Simulation summary

1. Sc6Ge2P3Se in C2/m: r²SCAN optical reflectivity R at 450 nm 41 %, optical reflectivity R at 550 nm 38 %, optical reflectivity R at 633 nm 41 %, optical reflectivity R at 650 nm 41 %
2. LaMo2Ge2C in P4/mmm: r²SCAN optical reflectivity R at 450 nm 44 %, optical reflectivity R at 550 nm 49 %, optical reflectivity R at 633 nm 53 %, optical reflectivity R at 650 nm 53 %
3. Ti7As2S2 in Imm2: r²SCAN optical reflectivity R at 450 nm 52 %, optical reflectivity R at 550 nm 54 %, optical reflectivity R at 633 nm 55 %, optical reflectivity R at 650 nm 55 %
4. Sc5SbTe4 in I4/m: r2SCAN+rVV10 optical reflectivity R at 450 nm 30 %, optical reflectivity R at 550 nm 24 %, optical reflectivity R at 633 nm 24 %, optical reflectivity R at 650 nm 23 %
5. Ca4PtAg2 in R-3m: r²SCAN optical reflectivity R at 450 nm 44 %, optical reflectivity R at 550 nm 56 %, optical reflectivity R at 633 nm 62 %, optical reflectivity R at 650 nm 64 %
6. MnRuRhZn in F-43m: r²SCAN optical reflectivity R at 450 nm 56 %, optical reflectivity R at 550 nm 56 %, optical reflectivity R at 633 nm 60 %, optical reflectivity R at 650 nm 60 %
7. ScCu4Ga in F-43m: r²SCAN optical reflectivity R at 450 nm 62 %, optical reflectivity R at 550 nm 69 %, optical reflectivity R at 633 nm 76 %, optical reflectivity R at 650 nm 75 %
8. CaMg2Pt in Cmcm: r²SCAN optical reflectivity R at 450 nm 58 %, optical reflectivity R at 550 nm 64 %, optical reflectivity R at 633 nm 69 %, optical reflectivity R at 650 nm 70 %
9. PrRh2Si2 in I4/mmm: r²SCAN optical reflectivity R at 450 nm 39 %, optical reflectivity R at 550 nm 49 %, optical reflectivity R at 633 nm 53 %, optical reflectivity R at 650 nm 54 %
10. Sc2IrGe in P2_1/m: r²SCAN optical reflectivity R at 450 nm 46 %, optical reflectivity R at 550 nm 51 %, optical reflectivity R at 633 nm 50 %, optical reflectivity R at 650 nm 51 %
11. TiRh5Zn4 in P4/mmm: r²SCAN optical reflectivity R at 450 nm 49 %, optical reflectivity R at 550 nm 51 %, optical reflectivity R at 633 nm 50 %, optical reflectivity R at 650 nm 50 %
12. ZnNiTe in R3m: r2SCAN+rVV10 optical reflectivity R at 450 nm 30 %, optical reflectivity R at 550 nm 44 %, optical reflectivity R at 633 nm 49 %, optical reflectivity R at 650 nm 50 %
13. Ba3YbTa2O9 in P-3m1: r²SCAN optical reflectivity R at 450 nm 12 %, optical reflectivity R at 550 nm 7 %, optical reflectivity R at 633 nm 13 %, optical reflectivity R at 650 nm 14 %
14. ZrIrGa in Pnma: r²SCAN optical reflectivity R at 450 nm 53 %, optical reflectivity R at 550 nm 50 %, optical reflectivity R at 633 nm 51 %, optical reflectivity R at 650 nm 53 %
15. ScMgPdAg in F-43m: r²SCAN optical reflectivity R at 450 nm 40 %, optical reflectivity R at 550 nm 43 %, optical reflectivity R at 633 nm 57 %, optical reflectivity R at 650 nm 59 %
16. Sr3Sc2In9 in Immm: r²SCAN optical reflectivity R at 450 nm 56 %, optical reflectivity R at 550 nm 56 %, optical reflectivity R at 633 nm 56 %, optical reflectivity R at 650 nm 56 %
17. Sc3BiSb2 in C2/c: r2SCAN+rVV10 optical reflectivity R at 450 nm 45 %, optical reflectivity R at 550 nm 45 %, optical reflectivity R at 633 nm 45 %, optical reflectivity R at 650 nm 46 %
18. Ag3Te in I4/mmm: r²SCAN optical reflectivity R at 450 nm 47 %, optical reflectivity R at 550 nm 50 %, optical reflectivity R at 633 nm 47 %, optical reflectivity R at 650 nm 48 %
19. Ba2Pd4Al3 in Cmce: r²SCAN optical reflectivity R at 450 nm 45 %, optical reflectivity R at 550 nm 47 %, optical reflectivity R at 633 nm 52 %, optical reflectivity R at 650 nm 53 %
20. HfTe in P4/nmm: r2SCAN+rVV10 optical reflectivity R at 450 nm 41 %, optical reflectivity R at 550 nm 44 %, optical reflectivity R at 633 nm 40 %, optical reflectivity R at 650 nm 39 %
21. Er2Mg in I4/mmm: r²SCAN optical reflectivity R at 450 nm 62 %, optical reflectivity R at 550 nm 53 %, optical reflectivity R at 633 nm 51 %, optical reflectivity R at 650 nm 50 %
22. Sc3NiIr in Pmmn: r²SCAN optical reflectivity R at 450 nm 46 %, optical reflectivity R at 550 nm 51 %, optical reflectivity R at 633 nm 51 %, optical reflectivity R at 650 nm 51 %
23. ordered NbW0.2Mo0.8 in P4/mmm: r²SCAN optical reflectivity R at 450 nm 57 %, optical reflectivity R at 550 nm 53 %, optical reflectivity R at 633 nm 57 %, optical reflectivity R at 650 nm 59 %
24. ThTiPt4Al2 in R-3m: r²SCAN optical reflectivity R at 450 nm 48 %, optical reflectivity R at 550 nm 53 %, optical reflectivity R at 633 nm 57 %, optical reflectivity R at 650 nm 57 %